Ba2PdF6 in Cmce by an NMR calculation (GIPAW in r²SCAN-L, calibrated on measured shifts) => mean ¹⁹F NMR shift -238 ppm
Ba3Co2F12 in Pn-3m, element: F by an NMR calculation (GIPAW in r²SCAN-L, calibrated on measured shifts) => mean ¹⁹F NMR shift -356 ppm